First-principles data

## zincblende InP, Mg–vacancy complex (Mg_In–V_P), charge 0, atom: P with 1 Mg at 2.45 Å and 3 In at 2.54 to 2.55 Å, 2.5 Å from the defect
PBEsol ΔSCF on r2SCAN geometries results
remark: such values missed their lab check, which had only other elements; one k-point can split like atoms by about 0.3 eV
binding-energy shift of the P 2p photoemission peak from its position in the defect-free material: -0.34 eV